First-principles data

With DFT-r2SCAN, we obtain for SrRhPdGa2 (P4/nmm) a Ga 4p orbital occupancy per atom of 2.2 and a normalized first moment of the occupied Ga 4p projected density of states about E$_{F}$ of -2.84 eV.
Calculations on Ba$_{3}$GeSe$_{5}$ (Pnma) with r2SCAN+rVV10 yield a Ba 5p orbital occupancy per atom of 6.0, an occupied Ba 5p band centre relative to the VBM of -12.67 eV, a Ge 4s orbital occupancy per atom of 1.2, an occupied Ge 4s band centre relative to the VBM of -10.07 eV, a Ge 4p orbital occupancy per atom of 2.4 and a Se 4p orbital occupancy per atom of 5.0.